DFT results

Q: What does RPBE give for Rh/Rh(111), single adatom at an A-type step with alternating Rh and Ta edge atoms (remark: the same calculation in r2SCAN+rVV10 missed its lab check on barriers; the added element's arrangement is assumed)?
A: The upper-terrace surface diffusion activation energy, hop mechanism is 0.208 eV, the Ea for hopping along the step foot is 0.949 eV, the step-edge crossing barrier for a downward hop, referenced to the adatom at the upper edge is 0.490 eV, the EES (hopping), descent saddle relative to terrace saddle is -0.394 eV, the descent saddle-point energy for the exchange mechanism, relative to the upper-edge adsorption site is 0.566 eV and the EES (exchange), descent saddle relative to terrace saddle is -0.318 eV.

Q: What does r²SCAN+rVV10 give for a single Rh adatom at a close-packed step on the Cu(100) surface (remark: this method missed its lab check on barriers; the adatom is metastable, as it's lower once it enters or rearranges the surface)?
A: The upper-terrace surface diffusion activation energy, hop mechanism is 0.917 eV, the Ea for hopping along the step foot is 0.491 eV, the step-edge crossing barrier for a downward hop, referenced to the adatom at the upper edge is 1.475 eV, the EES (hopping), descent saddle relative to terrace saddle is 0.553 eV, the descent saddle-point energy for the exchange mechanism, relative to the upper-edge adsorption site is 0.512 eV and the EES (exchange), descent saddle relative to terrace saddle is -0.409 eV.

Q: What does r²SCAN+rVV10 give for a single Ir adatom at a close-packed step on the Mo(110) surface (remark: this method missed its lab check on barriers; the slab's magnetism may be an artefact)?
A: The upper-terrace surface diffusion activation energy, hop mechanism is 0.865 eV, the Ea for hopping along the step foot is 0.688 eV, the step-edge crossing barrier for a downward hop, referenced to the adatom at the upper edge is 1.202 eV, the EES (hopping), descent saddle relative to terrace saddle is 0.640 eV, the descent saddle-point energy for the exchange mechanism, relative to the upper-edge adsorption site is 0.907 eV and the EES (exchange), descent saddle relative to terrace saddle is 0.344 eV.

Task: estimate the RPBE result for a homoepitaxial Ru adatom at the A step of Ru(0001) (square microfacet, Ge in every third edge site) (remark: the same calculation in r2SCAN+rVV10 missed its lab check on barriers; functionals disagree on its spin; the added element's arrangement is assumed).
Answer: upper-terrace surface diffusion activation energy, hop mechanism 0.679 eV, Ea for hopping along the step foot 1.374 eV, step-edge crossing barrier for a downward hop, referenced to the adatom at the upper edge 0.791 eV, EES (hopping), descent saddle relative to terrace saddle 0.315 eV, descent saddle-point energy for the exchange mechanism, relative to the upper-edge adsorption site 0.388 eV and EES (exchange), descent saddle relative to terrace saddle -0.089 eV

Task: estimate the r²SCAN+rVV10 result for a single Cu adatom at a type-A step edge (square microfacet) of Ir(111) (remark: this method missed its lab check on barriers).
Answer: upper-terrace surface diffusion activation energy, hop mechanism 0.170 eV, Ea for hopping along the step foot 0.666 eV, step-edge crossing barrier for a downward hop, referenced to the adatom at the upper edge 0.236 eV and EES (hopping), descent saddle relative to terrace saddle 0.083 eV

Task: estimate the r²SCAN+rVV10 result for a single Mo adatom at a close-packed step on the W(110) surface (remark: this method missed its lab check on barriers; the slab's magnetism may be an artefact).
Answer: upper-terrace surface diffusion activation energy, hop mechanism 0.847 eV, Ea for hopping along the step foot 0.800 eV, step-edge crossing barrier for a downward hop, referenced to the adatom at the upper edge 2.011 eV, EES (hopping), descent saddle relative to terrace saddle 1.646 eV, descent saddle-point energy for the exchange mechanism, relative to the upper-edge adsorption site 1.398 eV and EES (exchange), descent saddle relative to terrace saddle 1.033 eV

Task: estimate the RPBE result for a single Ru adatom at a B step (with a triangular microfacet) of Co(0001) (remark: the same calculation in r2SCAN+rVV10 missed its lab check on barriers).
Answer: upper-terrace surface diffusion activation energy, hop mechanism 0.095 eV, Ea for hopping along the step foot 0.332 eV, step-edge crossing barrier for a downward hop, referenced to the adatom at the upper edge 0.877 eV, EES (hopping), descent saddle relative to terrace saddle 0.836 eV, descent saddle-point energy for the exchange mechanism, relative to the upper-edge adsorption site 0.054 eV and EES (exchange), descent saddle relative to terrace saddle 0.013 eV

Q: What does r²SCAN+rVV10 give for a single molybdenum adatom at the B-type step edge, with its triangular microfacet, on aluminum (111) (remark: this method missed its lab check on barriers; the adatom is metastable, as it's lower once it enters or rearranges the surface; it may sink or react before it hops; functionals disagree on its spin)?
A: The upper-terrace surface diffusion activation energy, hop mechanism is 0.155 eV and the Ea for hopping along the step foot is 0.185 eV.